Calculated properties

## alpha-Al₂O₃, C_Al–V_Al center, charge -1, spin 1/2, about C1 symmetry, nucleus: Al with 6 O at 1.84 to 1.98 Å, 1.87 Å from the atom with the most spin
hybrid DFT (HSE06) results
remark: the isotropic part lacks core polarization
isotropic component of the aluminum-27 hyperfine interaction: -19.2 MHz
b(²⁷Al) = (A_∥ − A_iso)/2: 1.38 MHz

## wurtzite AlN, Ge_Al defect, charge 0, spin 1/2, about Cs symmetry, nucleus: Al with 4 N at 1.86 to 1.89 Å, 3.2 Å from the atom with the most spin
PBEsol on HSE06 geometries results
remark: this charge is never the stable one; the isotropic part lacks core polarization
isotropic component of the aluminum-27 hyperfine interaction: 20.9 MHz
b(²⁷Al) = (A_∥ − A_iso)/2: 1.66 MHz